Computed values

[optB88-vdW//rev-vdW-DF2] elementary step *N₂H₄ → 2 *NH₂ on Mo(321) in the presence of 12.6 preadsorbed NH species per nm², 1.11 nm² cell (remark: the same calculation in rev-vdW-DF2 missed its lab check on clean surfaces' barriers; the barrier may be too high, as the path starts above the reactants' lowest state; any barrier to entering the layer is left out): energy of the transition state relative to the gas-phase reactant = -0.64 eV
[RPBE//rev-vdW-DF2] step Ru(acac)2(CO)₂* → Ru(CH₃C(O)CHC(CH₂)O)(acac)(CO)₂* + H* on an Ru(0001) slab carrying 5.0 preadsorbed CH₃ per nm², 1.59 nm² cell, acac: acetylacetonate (remark: any barrier to entering the layer is left out): energy of the transition state relative to the gas-phase reactant = 2.60 eV
[rev-vdW-DF2] dissociation of adsorbed Co(CO)₄ into adsorbed Co(CO)₃ and CO on the Co/Si-terminated CoSi(100) surface already bearing 3.4 CO per nm², 1.17 nm² cell (remark: this method missed its lab check on clean surfaces' barriers; only an estimate, as no saddle converged): energy of the transition state relative to the gas-phase reactant = -2.63 eV
[RPBE//rev-vdW-DF2] the reaction AlH2(acac)* → AlH(acac)* + H* on Pt(111), acac: acetylacetonate (remark: the saddle is mainly another motion than the bond's breaking): energy of the transition state relative to the gas-phase reactant = 1.47 eV
[RPBE//rev-vdW-DF2] decomposition of CO₂* to CO* + O* on Al/Co-terminated CoAl(110) preloaded with 6.6 CO/nm², 0.91 nm² cell (remark: the layer rearranges into a higher form than its reference, and a lower one may exist; any barrier to entering the layer is left out): energy of the transition state relative to the gas-phase reactant = 0.73 eV
[r²SCAN+rVV10//rev-vdW-DF2] TaI₅* → TaI₄* + I* step on TaSi₂(101̄2) with Si termination and 6.5 I per nm² preadsorbed, 1.53 nm² cell (remark: the same calculation in rev-vdW-DF2 missed its lab check on clean surfaces' barriers; the surface itself rearranges; the search may have missed a lower arrangement of the layer; the barrier may be too low, as DFT didn't follow the whole path): energy of the transition state relative to the gas-phase reactant = 0.57 eV
[RPBE//rev-vdW-DF2] reaction Rh(acac)(cod)* → Rh(cyclo[CCH2CH2CHCHCH2CH2CH])(acac)* + H* on Rh(211) precovered with 5.6 Al per nm², 1.78 nm² cell, acac: acetylacetonate, cod: 1,5-cyclooctadiene: energy of the transition state relative to the gas-phase reactant = 0.12 eV
[RPBE//rev-vdW-DF2] elementary step CH₃F* + * → CH₃* + F* on Ir(100): energy of the transition state relative to the gas-phase reactant = 1.82 eV